Relaxed structures from a DFT study of these cases:
- tetrakis(dimethylamido)hafnium adsorbed on a full inhibitor layer of butylphosphonic acid (bound by BuPO3H2 + OH* → PC4H10O3* + H2O; 1.4 per nm²) on amorphous WO3 with 4.1 OH per nm² (a model of tungsten's native oxide)
- the reaction [C4H9O3P]H* + Hf(NMe2)4 → [C4H9O3P]Hf(NMe2)3* + HNMe2 (Hf(NMe2)4 = tetrakis(dimethylamido)hafnium) at a full inhibitor layer of butylphosphonic acid (bound by BuPO3H2 + OH* → PC4H10O3* + H2O; 1.4 per nm²) on amorphous WO3 with 4.1 OH per nm² (a model of tungsten's native oxide)
- the reaction O-H* + Hf(NMe2)4 → O-Hf(NMe2)3* + HNMe2 (Hf(NMe2)4 = tetrakis(dimethylamido)hafnium) at a full inhibitor layer of butylphosphonic acid (bound by BuPO3H2 + OH* → PC4H10O3* + H2O; 1.4 per nm²) on amorphous WO3 with 4.1 OH per nm² (a model of tungsten's native oxide)
- the reaction Hf(NMe2)4 → HfC8H24N4(H2)* (in which the surface's O-H bond parts, with what it took from the surface in brackets; Hf(NMe2)4 = tetrakis(dimethylamido)hafnium) at a full inhibitor layer of butylphosphonic acid (bound by BuPO3H2 + OH* → PC4H10O3* + H2O; 1.4 per nm²) on amorphous WO3 with 4.1 OH per nm² (a model of tungsten's native oxide)
- tetrakis(dimethylamido)hafnium adsorbed on a full inhibitor layer of butylphosphonic acid (bound by BuPO3H2 + OH* → PC4H10O3* + H2O; 1.4 per nm²), less one molecule per cell, on amorphous WO3 with 4.1 OH per nm² (a model of tungsten's native oxide)
- the reaction O-H* + Hf(NMe2)4 → O-Hf(NMe2)3* + HNMe2 (Hf(NMe2)4 = tetrakis(dimethylamido)hafnium) at a full inhibitor layer of butylphosphonic acid (bound by BuPO3H2 + OH* → PC4H10O3* + H2O; 1.4 per nm²), less one molecule per cell, on amorphous WO3 with 4.1 OH per nm² (a model of tungsten's native oxide)
- the reaction Hf(NMe2)4 → HfC8H24N4(H2)* (in which the surface's O-H bond parts, with what it took from the surface in brackets; Hf(NMe2)4 = tetrakis(dimethylamido)hafnium) at a full inhibitor layer of butylphosphonic acid (bound by BuPO3H2 + OH* → PC4H10O3* + H2O; 1.4 per nm²), less one molecule per cell, on amorphous WO3 with 4.1 OH per nm² (a model of tungsten's native oxide)
- the reaction [C4H9O3P]H* + Hf(NMe2)4 → [C4H9O3P]Hf(NMe2)3* + HNMe2 (Hf(NMe2)4 = tetrakis(dimethylamido)hafnium) at a full inhibitor layer of butylphosphonic acid (bound by BuPO3H2 + OH* → PC4H10O3* + H2O; 1.4 per nm²), less one molecule per cell, on amorphous WO3 with 4.1 OH per nm² (a model of tungsten's native oxide)

They can include metastable forms and reference structures, such as a clean host or a free molecule. Learned potentials proposed many of the starting structures, and made any amorphous part.

A slab (C4H15O77PW24), relaxed in r2SCAN+rVV10 with the first 41 atoms held:
121
Lattice="13 0 0 -6.5 11.2583 0 0 0 27.5" pbc="T T F"
O 9.265 6.312 6
O 4.03 7.802 6.834
O 5.083 1.396 6.901
O 6.802 7.093 6.995
W 8.525 6.497 7.505
O 9.619 2.319 7.848
W 5.19 7.299 7.954
O -4.59 11.031 8.09
O 8.461 4.839 8.161
O -3.351 7.589 8.39
W 5.209 1.922 8.495
O -0.436 8.037 8.541
O 4.078 3.421 8.591
O 6.772 2.964 8.651
O 0 2.267 8.779
O 4.562 5.848 8.786
O 1.914 5.646 9.039
W 8.707 3.062 9.056
O 5.324 8.605 9.173
O 6.236 0.538 9.312
O -2.498 9.727 9.434
O 3.776 1.086 9.534
O 7.17 6.813 9.628
W -1.751 8.041 9.59
W 3.143 4.679 9.686
W -3.952 10.958 9.659
O -5.116 9.355 10.006
O -2.032 6.262 10.066
O 8.383 1.628 10.191
O 9.856 3.882 10.182
O 2.038 3.284 10.321
W 0.402 2.379 10.407
O 1.269 0.734 10.642
W 6.707 8.163 10.662
O -0.513 4.042 10.75
W 7.045 0.512 11.014
O 11.819 1.503 11.228
O 2.555 7.682 11.188
O 1.342 10.29 11.179
O 3.686 5.254 11.291
O -0.996 8.367 11.286
O 5.677 9.833 11.312
W -1.925 4.966 11.415
O 5.261 7.307 11.641
O 5.385 0.173 11.747
O -3.495 10.371 11.767
O 9.245 5.724 11.979
O 7.742 7.863 12.191
W 5.105 11.234 12.214
O -1.006 6.094 12.446
W 3.57 7.045 12.382
O 7.268 1.663 12.529
O 3.254 1.665 12.574
O 0.646 2.66 12.748
O 10.571 3.696 12.72
O 3.45 10.986 12.723
W 3.878 0.128 12.933
W -0.709 8.173 13.213
W 8.774 6.782 13.348
O -2.711 7.703 13.335
O 1.023 8.79 13.309
O 2.309 6.067 13.503
O 3.588 8.47 13.576
O -1.386 9.709 13.677
O 6.086 11.211 13.672
O 7.244 5.882 14.035
O 4.611 5.848 14.08
O 5.287 0.94 14.228
W 6.789 1.884 14.337
W 0.779 3.133 14.429
O 2.631 3.54 14.36
O 6.108 3.488 14.364
W 2.361 9.785 14.411
O 7.94 0.051 14.471
O 8.672 2.865 14.459
O 9.709 5.43 14.522
O -3.727 10.908 14.504
W 10.231 3.676 14.572
O -0.78 4.059 14.591
O 10.985 1.804 14.75
O -0.543 7.318 14.824
O 8.268 8.162 14.851
W 3.011 5.267 15.089
O 0.521 1.684 15.424
W 6.048 5.506 15.415
O 3.96 10.497 15.361
H -0.863 6.654 15.487
W -4.632 9.775 15.604
W 11.793 0.456 15.683
O 1.794 9.031 15.843
O 1.264 4.603 15.866
O 4.391 4.667 16.14
O 6.717 10.405 16.083
O 7.041 1.816 16.248
O 2.706 6.707 16.166
O 6.047 6.986 16.245
H 2.132 7.515 16.175
H 0.522 5.114 16.311
O 10.372 3.804 16.508
H 7.525 1.087 16.648
H 7.167 3.563 16.63
O 7.104 4.543 16.613
O -0.881 5.669 16.882
O -3.728 9.593 17.028
O 11.513 1.008 17.281
P -1.817 4.691 17.523
H 9.396 6.141 17.83
H -1.207 2.705 18.145
O -1.042 3.635 18.4
C -3.026 5.522 18.528
H 8.704 3.785 18.67
H 7.244 5.717 19.061
H -2.478 6.209 19.177
C 9.052 4.592 19.32
C 7.841 5.328 19.891
H 9.625 4.126 20.128
H 8.741 7.262 20.334
H 7.211 4.6 20.41
C 8.205 6.459 20.844
H 7.309 6.9 21.284
H 8.836 6.1 21.661

A slab (C12H39HfN4O77PW24), relaxed in r2SCAN+rVV10 with the first 41 atoms held:
158
Lattice="13 0 0 -6.5 11.2583 0 0 0 30" pbc="T T F"
O 9.265 6.312 6
O 4.03 7.802 6.834
O 5.083 1.396 6.901
O 6.802 7.093 6.995
W 8.525 6.497 7.505
O 9.619 2.319 7.848
W 5.19 7.299 7.954
O -4.59 11.031 8.09
O 8.461 4.839 8.161
O -3.351 7.589 8.39
W 5.209 1.922 8.495
O -0.436 8.037 8.541
O 4.078 3.421 8.591
O 6.772 2.964 8.651
O 0 2.267 8.779
O 4.562 5.848 8.786
O 1.914 5.646 9.039
W 8.707 3.062 9.056
O 5.324 8.605 9.173
O 6.236 0.538 9.312
O -2.498 9.727 9.434
O 3.776 1.086 9.534
O 7.17 6.813 9.628
W -1.751 8.041 9.59
W 3.143 4.679 9.686
W -3.952 10.958 9.659
O -5.116 9.355 10.006
O -2.032 6.262 10.066
O 8.383 1.628 10.191
O 9.856 3.882 10.182
O 2.038 3.284 10.321
W 0.402 2.379 10.408
O 1.269 0.734 10.642
W 6.707 8.163 10.662
O -0.513 4.042 10.75
W 7.045 0.512 11.014
O 11.819 1.503 11.228
O 2.555 7.682 11.188
O 1.342 10.29 11.179
O 3.686 5.254 11.291
O -0.996 8.367 11.286
O 5.658 9.84 11.295
W -1.932 4.951 11.406
O 5.268 7.302 11.633
O 5.348 0.148 11.717
O -3.514 10.369 11.785
O 9.243 5.717 11.971
O 7.745 7.878 12.193
W 5.105 11.236 12.204
O -1.004 6.093 12.426
W 3.569 7.036 12.381
O 7.281 1.585 12.514
O 3.216 1.668 12.588
O 0.597 2.678 12.736
O 10.587 3.705 12.724
O 3.451 10.982 12.763
W 3.894 0.151 12.923
W -0.701 8.159 13.173
W 8.77 6.781 13.328
O -2.705 7.698 13.31
O 1.046 8.755 13.375
O 2.255 6.168 13.543
O 3.657 8.5 13.524
O 6.133 11.216 13.624
O -1.354 9.67 13.705
O 7.239 5.844 13.962
O 4.544 5.894 14.081
O 6.035 3.525 14.245
O 5.237 0.905 14.252
O 2.554 3.631 14.309
W 2.421 9.808 14.337
W 6.729 1.907 14.412
O 8.66 2.89 14.415
W 0.755 3.17 14.411
O 1.421 11.247 14.433
O 9.71 5.442 14.542
O -3.705 10.855 14.527
W 10.208 3.687 14.574
O -0.767 4.173 14.596
O 11.041 1.844 14.667
H -0.787 6.217 14.816
O -0.561 7.165 14.764
O 8.261 8.124 14.845
W 2.924 5.364 15.144
W 6.024 5.433 15.318
O 4.026 10.552 15.3
O 0.552 1.696 15.408
W 11.84 0.507 15.618
W -4.654 9.743 15.583
O 2.063 9.084 15.894
O 1.255 4.542 15.962
H -0.043 10.017 15.994
O 6.696 10.385 16.024
O 7.026 1.863 16.138
O 4.343 4.693 16.118
O 6.101 6.927 16.159
O 2.538 6.66 16.308
H 7.061 3.457 16.533
O 10.388 3.702 16.502
O 7.027 4.458 16.545
H 0.533 5.009 16.468
H -1.693 9.811 16.596
H -0.546 7.755 16.741
C -0.641 9.788 16.867
H 4.692 7.944 17.084
O -3.837 9.554 17.069
O 11.545 1.009 17.24
O -0.9 5.49 17.218
H 1.75 11.166 17.296
N -0.286 8.463 17.432
H -0.462 10.552 17.621
P -1.868 4.452 17.669
Hf 1.984 8.129 17.856
H 9.209 5.748 18.031
N 4.341 8.052 18.039
H -1.281 2.407 18.123
H 2.452 5.034 18.172
H 4.627 10.145 18.15
H 4.478 5.95 18.256
H -2.185 8.36 18.372
H 6.096 9.177 18.425
C 1.961 11.191 18.363
H 9.405 0.477 18.507
H 8.69 3.246 18.468
O -1.167 3.315 18.501
C -1.13 8.229 18.623
C 5.017 9.237 18.598
C 9.798 5.086 18.678
H 7.668 0.53 18.834
H 5.917 6.843 18.776
C 4.825 6.852 18.755
N 2.036 9.856 18.944
H 7.012 4.901 19.049
H -0.958 7.224 18.99
C 1.967 5.256 19.119
H 1.043 4.668 19.171
C 8.924 3.967 19.257
N 1.69 6.679 19.264
H -0.86 8.959 19.388
H -2.763 5.705 19.465
H 4.837 9.275 19.671
H 4.438 6.869 19.775
C 7.616 4.478 19.856
H 2.63 4.909 19.925
H 9.5 3.428 20.016
H 7.057 3.618 20.238
C 2.357 9.971 20.356
H 3.2 10.659 20.51
H 8.261 6.422 20.598
C 1.087 6.895 20.569
H 0.21 6.246 20.705
H 0.762 7.924 20.705
H 2.633 9.009 20.79
H 1.509 10.374 20.93
C 7.8 5.503 20.967
H 6.842 5.777 21.412
H 1.794 6.648 21.375
H 8.436 5.11 21.766

A slab (C4H15O77PW24), relaxed in r2SCAN+rVV10 with the first 41 atoms held:
121
Lattice="13 0 0 -6.5 11.2583 0 0 0 27.5" pbc="T T F"
O 9.265 6.312 6
O 4.03 7.802 6.834
O 5.083 1.396 6.901
O 6.802 7.093 6.995
W 8.525 6.497 7.505
O 9.619 2.319 7.848
W 5.19 7.299 7.954
O -4.59 11.031 8.09
O 8.461 4.839 8.161
O -3.351 7.589 8.39
W 5.209 1.922 8.495
O -0.436 8.037 8.541
O 4.078 3.421 8.591
O 6.772 2.964 8.651
O 0 2.267 8.779
O 4.562 5.848 8.786
O 1.914 5.646 9.039
W 8.707 3.062 9.056
O 5.324 8.605 9.173
O 6.236 0.538 9.312
O -2.498 9.727 9.434
O 3.776 1.086 9.534
O 7.17 6.813 9.628
W -1.751 8.041 9.59
W 3.143 4.679 9.686
W -3.952 10.958 9.659
O -5.116 9.355 10.006
O -2.032 6.262 10.066
O 8.383 1.628 10.191
O 9.856 3.882 10.182
O 2.038 3.284 10.321
W 0.402 2.379 10.407
O 1.269 0.734 10.642
W 6.707 8.163 10.662
O -0.513 4.042 10.75
W 7.045 0.512 11.014
O 11.819 1.503 11.228
O 2.555 7.682 11.188
O 1.342 10.29 11.179
O 3.686 5.254 11.291
O -0.996 8.367 11.286
O 5.676 9.832 11.312
W -1.927 4.964 11.418
O 5.261 7.306 11.64
O 5.386 0.173 11.744
O -3.494 10.374 11.763
O 9.242 5.724 11.981
O 7.737 7.866 12.196
W 5.101 11.234 12.21
O -1.007 6.094 12.447
W 3.57 7.045 12.382
O 7.271 1.663 12.529
O 3.258 1.673 12.559
O 10.574 3.7 12.73
O 3.445 10.989 12.717
O 0.643 2.664 12.756
W 3.877 0.137 12.926
W -0.716 8.175 13.213
W 8.773 6.785 13.348
O -2.713 7.708 13.323
O 1.021 8.786 13.307
O 2.311 6.063 13.5
O 3.588 8.471 13.573
O -1.388 9.713 13.675
O 6.079 11.216 13.67
O 7.248 5.882 14.042
O 4.615 5.848 14.082
O 5.285 0.942 14.223
W 6.789 1.883 14.336
W 0.779 3.131 14.438
O 2.631 3.534 14.366
O 6.108 3.486 14.358
W 2.355 9.779 14.404
O 7.939 0.048 14.467
O 8.67 2.874 14.469
O 9.713 5.439 14.522
O -3.741 10.922 14.486
W 10.229 3.686 14.586
O -0.784 4.054 14.606
O 10.975 1.806 14.769
O -0.555 7.323 14.827
O -4.711 8.162 14.865
W 3.013 5.265 15.088
O 0.515 1.68 15.429
W 6.049 5.498 15.418
O 3.957 10.488 15.353
H -0.866 6.657 15.491
W -4.628 9.787 15.595
W 11.786 0.446 15.678
O 1.791 9.026 15.838
O 1.263 4.612 15.858
O 4.39 4.661 16.141
O 6.714 10.393 16.071
O 7.034 1.806 16.245
O 2.713 6.707 16.164
H 2.14 7.515 16.173
H 0.524 5.125 16.307
O 6.054 6.974 16.255
O 10.362 3.834 16.523
H 7.511 1.074 16.649
H 7.157 3.544 16.64
O 7.093 4.524 16.616
O -0.863 5.672 16.898
O -3.713 9.649 17.018
O 11.513 0.974 17.287
H 8.82 6.269 17.333
P -1.733 4.63 17.536
H -2.862 7.305 17.871
H -1.104 2.6 18.016
O -0.855 3.524 18.233
C -3.588 6.562 18.207
C -2.834 5.339 18.741
H 6.735 5.998 18.829
H 8.093 8.115 18.837
H 9.485 4.545 19.06
C 8.493 7.188 19.254
H -2.218 5.609 19.606
C 7.34 6.292 19.688
H -3.908 7.479 20.125
H 7.689 5.381 20.179
H 6.691 6.81 20.394

A slab (C12H39HfN4O77PW24), relaxed in r2SCAN+rVV10 with the first 41 atoms held:
158
Lattice="13 0 0 -6.5 11.2583 0 0 0 30" pbc="T T F"
O 9.265 6.312 6
O 4.03 7.802 6.834
O 5.083 1.396 6.901
O 6.802 7.093 6.995
W 8.525 6.497 7.505
O 9.619 2.319 7.848
W 5.19 7.299 7.954
O -4.59 11.031 8.09
O 8.461 4.839 8.161
O -3.351 7.589 8.39
W 5.209 1.922 8.495
O -0.436 8.037 8.541
O 4.078 3.421 8.591
O 6.772 2.964 8.651
O 0 2.267 8.779
O 4.562 5.848 8.786
O 1.914 5.646 9.039
W 8.707 3.062 9.056
O 5.324 8.605 9.173
O 6.236 0.538 9.312
O -2.498 9.727 9.434
O 3.776 1.086 9.534
O 7.17 6.813 9.628
W -1.751 8.041 9.59
W 3.143 4.679 9.686
W -3.952 10.958 9.659
O -5.116 9.355 10.006
O -2.032 6.262 10.066
O 8.383 1.628 10.191
O 9.856 3.882 10.182
O 2.038 3.284 10.321
W 0.402 2.379 10.408
O 1.269 0.734 10.642
W 6.707 8.163 10.662
O -0.513 4.042 10.75
W 7.045 0.512 11.014
O 11.819 1.503 11.228
O 2.555 7.682 11.188
O 1.342 10.29 11.179
O 3.686 5.254 11.291
O -0.996 8.367 11.286
O 5.696 9.847 11.314
W -1.92 4.955 11.419
O 5.265 7.327 11.65
O 5.392 0.158 11.768
O -3.484 10.367 11.79
O 9.251 5.687 12.004
O 7.762 7.876 12.198
W 5.137 11.249 12.211
O -0.98 6.101 12.409
W 3.552 7.029 12.397
O 7.25 1.706 12.498
O 3.223 1.648 12.624
O 3.471 11.024 12.713
O 10.666 3.731 12.803
O 0.481 2.714 12.853
W 3.893 0.125 12.951
W -0.709 8.179 13.172
W 8.78 6.79 13.333
O -2.693 7.706 13.278
O 1.027 8.838 13.325
O 3.612 8.517 13.544
O 2.253 6.176 13.553
O 12.645 0.016 13.658
O -1.372 9.68 13.758
O 4.572 5.826 14.026
O 7.257 5.881 14.001
O 5.314 0.952 14.233
O 2.519 3.69 14.208
W 6.807 1.916 14.315
O 6.11 3.511 14.348
W 2.388 9.84 14.314
O 7.987 0.121 14.409
O 8.702 2.914 14.413
W 0.754 3.238 14.49
O -3.666 10.883 14.546
W 10.243 3.732 14.642
O 9.732 5.473 14.578
H -0.616 6.163 14.718
O -0.504 7.137 14.693
O 11.083 1.9 14.829
O -0.738 4.285 14.777
O -4.654 8.117 14.893
W 2.908 5.35 15.191
W 5.981 5.548 15.328
O 4.048 10.564 15.268
O 0.586 1.753 15.485
W 11.878 0.464 15.638
W -4.553 9.735 15.631
O 1.932 9.188 15.844
O 6.8 10.392 16.035
O 4.347 4.689 16.123
O 2.82 6.909 16.103
O 5.973 7.057 16.113
H 2.381 7.811 16.134
O 7.081 1.85 16.225
O 1.453 4.638 16.164
H 7.618 1.149 16.608
H 7.083 3.642 16.622
O 10.196 3.732 16.587
O 7.01 4.618 16.603
H 3.051 2.586 16.858
H -0.767 6.934 16.972
H 0.283 8.349 17.029
O -3.677 9.582 17.085
H 2.417 0.955 17.186
O 11.621 0.83 17.308
H 0.714 2.441 17.538
C 2.648 1.928 17.626
H -3.563 6.65 17.555
C -0.271 7.631 17.644
P 10.685 3.889 18.057
O -0.872 4.312 18.056
N 1.445 2.519 18.244
H 4.734 6.442 18.216
H -1.044 8.208 18.171
H 10.895 1.766 18.333
H 7.051 7.344 18.298
H 3.412 1.771 18.383
H 3.204 7.268 18.508
H 4.914 4.026 18.624
H 8.54 4.596 18.615
Hf 1.173 4.953 18.56
C -3.31 6.447 18.603
N 0.585 6.931 18.573
H -2.264 6.718 18.73
O 10.447 2.53 18.793
C 9.533 4.96 18.896
N 3.186 5.201 18.941
C 3.862 6.487 18.878
H 0.875 0.642 19.077
C 7.342 7.133 19.33
H -3.897 8.362 19.336
H 1.497 8.696 19.305
C 1.003 1.687 19.38
C 4.143 4.213 19.387
C -4.161 7.319 19.523
H 3.665 3.264 19.625
H 7.021 6.112 19.552
C 0.968 7.802 19.667
H 0.062 2.071 19.769
H 4.227 6.78 19.875
H 9.664 4.759 19.964
H 6.773 7.8 19.98
H 1.752 1.736 20.17
H 0.078 8.154 20.211
H 4.662 4.555 20.296
H -1.182 5.6 20.327
H 1.617 7.285 20.375
N 0.691 4.686 20.557
H -3.885 7.105 20.563
C -0.613 5.043 21.07
H 2.511 3.918 21.273
H -1.197 4.157 21.371
C 1.525 4.203 21.63
H -0.52 5.681 21.962
H 1.076 3.331 22.132
H 1.66 4.974 22.406

A slab (C10H32HfN3O77PW24), relaxed in r2SCAN+rVV10 with the first 41 atoms held:
148
Lattice="13 0 0 -6.5 11.2583 0 0 0 30" pbc="T T F"
O 9.265 6.312 6
O 4.03 7.802 6.834
O 5.083 1.396 6.901
O 6.802 7.093 6.995
W 8.525 6.497 7.505
O 9.619 2.319 7.848
W 5.19 7.299 7.954
O -4.59 11.031 8.09
O 8.461 4.839 8.161
O -3.351 7.589 8.39
W 5.209 1.922 8.495
O -0.436 8.037 8.541
O 4.078 3.421 8.591
O 6.772 2.964 8.651
O 0 2.267 8.779
O 4.562 5.848 8.786
O 1.914 5.646 9.039
W 8.707 3.062 9.056
O 5.324 8.605 9.173
O 6.236 0.538 9.312
O -2.498 9.727 9.434
O 3.776 1.086 9.534
O 7.17 6.813 9.628
W -1.751 8.041 9.59
W 3.143 4.679 9.686
W -3.952 10.958 9.659
O -5.116 9.355 10.006
O -2.032 6.262 10.066
O 8.383 1.628 10.191
O 9.856 3.882 10.182
O 2.038 3.284 10.321
W 0.402 2.379 10.408
O 1.269 0.734 10.642
W 6.707 8.163 10.662
O -0.513 4.042 10.75
W 7.045 0.512 11.014
O 11.819 1.503 11.228
O 2.555 7.682 11.188
O 1.342 10.29 11.179
O 3.686 5.254 11.291
O -0.996 8.367 11.286
O 5.669 9.832 11.318
W -1.921 4.956 11.415
O 5.266 7.304 11.634
O 5.393 0.147 11.762
O -3.49 10.344 11.771
O 9.237 5.687 12.003
O 7.734 7.855 12.208
W 5.101 11.241 12.211
O -0.998 6.097 12.436
W 3.58 7.043 12.366
O 3.248 1.644 12.55
O 7.264 1.657 12.538
O 3.437 11.019 12.721
O 10.637 3.712 12.784
W 3.878 0.116 12.922
O 0.536 2.641 12.854
W -0.718 8.176 13.18
W 8.77 6.773 13.348
O -2.719 7.699 13.289
O 1.012 8.8 13.31
O 2.249 6.172 13.524
O 3.617 8.502 13.533
O -1.391 9.682 13.736
O 6.079 11.219 13.673
O 4.556 5.863 14.048
O 7.228 5.874 14.043
O 2.561 3.621 14.064
O 5.278 0.936 14.241
W 6.78 1.878 14.339
O 8.674 2.87 14.435
O 6.094 3.482 14.36
W 2.383 9.783 14.369
O 7.93 0.033 14.501
W 0.734 3.12 14.531
O -3.749 10.913 14.481
W 10.219 3.684 14.615
O 9.714 5.44 14.558
O -0.743 4.159 14.74
O 11.033 1.847 14.824
H -0.717 6.236 14.838
O -0.553 7.192 14.762
O -4.676 8.136 14.896
W 2.925 5.186 14.979
O 3.981 10.51 15.313
W 5.995 5.51 15.391
O 0.537 1.625 15.489
W -4.605 9.772 15.6
W 11.819 0.429 15.687
O 1.932 8.958 15.809
O 1.529 4.229 16.059
O 4.325 4.686 16.082
H 2.129 7.455 16.061
O 6.724 10.35 16.072
O 7.048 1.836 16.25
O 2.221 6.474 16.234
O 5.998 6.999 16.21
H 7.585 1.14 16.644
H 7.079 3.567 16.645
O 10.22 3.759 16.563
O 6.999 4.548 16.635
O -3.671 9.68 17.017
O 11.505 0.862 17.322
H 8.638 6.299 17.317
O -0.818 5.075 17.428
H -0.475 7.657 17.353
H 1.968 2.23 17.657
H -2.871 7.14 17.721
P -2.044 4.312 17.828
Hf 1.312 5.286 17.998
C -3.698 6.565 18.143
H 4.746 7.016 18.19
H 11.385 2.218 18.271
H 0.302 8.925 18.31
H 3.124 7.702 18.386
C -0.204 7.949 18.369
H 8.166 8.309 18.645
C 1.606 2.237 18.687
O 11.213 3.07 18.744
H 0.758 1.536 18.753
H 5.108 4.647 18.769
C 9.823 5.284 18.792
N 3.249 5.638 18.759
C 3.823 6.965 18.781
H -1.135 8.105 18.936
N 0.646 6.959 18.995
N 1.223 3.569 19.092
H 9.001 4.618 19.067
H 6.736 6.243 19.072
C 8.543 7.423 19.157
H 2.402 1.829 19.329
H 3.731 3.684 19.334
C 4.164 4.682 19.332
H -2.63 5.512 19.716
C 7.386 6.693 19.825
H 4.088 7.263 19.808
H -3.753 7.788 19.915
C 1.03 7.368 20.326
H 1.553 8.337 20.316
H 4.428 4.951 20.368
H 6.781 7.379 20.42
C 0.836 3.614 20.485
H 7.726 5.897 20.491
H 0.027 2.901 20.696
H 0.475 4.609 20.759
H 1.699 6.636 20.782
H 0.149 7.488 20.976
H 1.681 3.369 21.147

A slab (C10H32HfN3O77PW24), relaxed in r2SCAN+rVV10 with the first 41 atoms held:
148
Lattice="13 0 0 -6.5 11.2583 0 0 0 30" pbc="T T F"
O 9.265 6.312 6
O 4.03 7.802 6.834
O 5.083 1.396 6.901
O 6.802 7.093 6.995
W 8.525 6.497 7.505
O 9.619 2.319 7.848
W 5.19 7.299 7.954
O -4.59 11.031 8.09
O 8.461 4.839 8.161
O -3.351 7.589 8.39
W 5.209 1.922 8.495
O -0.436 8.037 8.541
O 4.078 3.421 8.591
O 6.772 2.964 8.651
O 0 2.267 8.779
O 4.562 5.848 8.786
O 1.914 5.646 9.039
W 8.707 3.062 9.056
O 5.324 8.605 9.173
O 6.236 0.538 9.312
O -2.498 9.727 9.434
O 3.776 1.086 9.534
O 7.17 6.813 9.628
W -1.751 8.041 9.59
W 3.143 4.679 9.686
W -3.952 10.958 9.659
O -5.116 9.355 10.006
O -2.032 6.262 10.066
O 8.383 1.628 10.191
O 9.856 3.882 10.182
O 2.038 3.284 10.321
W 0.402 2.379 10.408
O 1.269 0.734 10.642
W 6.707 8.163 10.662
O -0.513 4.042 10.75
W 7.045 0.512 11.014
O 11.819 1.503 11.228
O 2.555 7.682 11.188
O 1.342 10.29 11.179
O 3.686 5.254 11.291
O -0.996 8.367 11.286
O 5.674 9.834 11.331
W -1.917 4.958 11.405
O 5.263 7.302 11.637
O 5.392 0.149 11.769
O -3.492 10.338 11.778
O 9.232 5.681 12.009
O 7.725 7.848 12.219
W 5.104 11.246 12.215
O -0.999 6.096 12.443
W 3.584 7.026 12.351
O 7.256 1.666 12.54
O 3.241 1.638 12.572
O 3.438 11.008 12.728
O 10.631 3.705 12.793
W 3.88 0.108 12.927
O 0.527 2.637 12.888
W -0.723 8.165 13.175
W 8.769 6.768 13.346
O -2.725 7.7 13.291
O 1.012 8.788 13.305
O 2.252 6.149 13.536
O 3.61 8.479 13.538
O -1.388 9.674 13.738
O 6.079 11.238 13.684
O 2.561 3.599 14.131
O 4.557 5.852 14.07
O 7.224 5.865 14.059
O 5.28 0.928 14.254
W 6.781 1.869 14.342
W 2.38 9.773 14.344
O 8.671 2.863 14.439
O 6.09 3.474 14.391
O 7.931 0.027 14.485
O -3.741 10.898 14.495
W 0.725 3.116 14.557
W 10.216 3.684 14.597
O 9.712 5.443 14.577
O -0.749 4.161 14.763
H -0.726 6.223 14.811
O -0.553 7.18 14.762
O 11.031 1.844 14.85
O -4.68 8.127 14.909
W 2.925 5.194 14.994
O 3.981 10.501 15.312
W 6.003 5.493 15.403
O 0.534 1.632 15.53
W -4.606 9.762 15.609
W 11.81 0.418 15.692
O 1.938 8.962 15.8
H 2.142 7.486 16.048
O 1.495 4.278 16.088
O 4.32 4.688 16.109
O 6.721 10.34 16.07
O 2.246 6.506 16.247
O 6 6.973 16.246
O 7.067 1.815 16.257
H 7.651 1.142 16.619
H 7.101 3.552 16.641
O 10.211 3.753 16.576
O 7.003 4.532 16.659
O -3.684 9.667 17.037
O 11.499 0.832 17.339
H -0.401 7.793 17.281
H 8.713 6.388 17.381
O -0.842 5.08 17.474
H 2.107 2.374 17.79
P -2.064 4.277 17.838
H -2.755 7.109 17.852
Hf 1.237 5.335 17.951
H 4.735 7.145 18.132
H 11.369 2.173 18.243
C -3.625 6.57 18.233
H 0.443 9.017 18.237
C -0.12 8.075 18.299
H 3.101 7.792 18.391
O 11.245 3.031 18.733
H 5.202 4.855 18.731
N 3.3 5.73 18.687
C 3.83 7.067 18.747
H 0.852 1.665 18.816
C 1.688 2.38 18.798
C 9.808 5.23 18.828
H -4.589 8.388 18.817
N 0.664 7.035 18.935
H -1.044 8.282 18.859
H 8.949 4.585 19.031
H 6.741 6.491 18.977
H 3.85 3.752 19.076
N 1.242 3.706 19.169
C 4.223 4.762 19.216
C 8.655 7.428 19.272
H 2.453 1.997 19.49
H -2.672 5.383 19.783
C 7.387 6.78 19.808
H 4.122 7.326 19.775
H -3.655 7.647 20.097
H 4.386 4.933 20.292
C 1.029 7.397 20.284
H 1.609 8.333 20.309
H 7.594 5.883 20.397
H 6.829 7.469 20.446
C 0.765 3.748 20.534
H -0.009 2.988 20.702
H 1.642 6.621 20.749
H 0.325 4.721 20.766
H 0.139 7.553 20.912
H 1.579 3.563 21.253
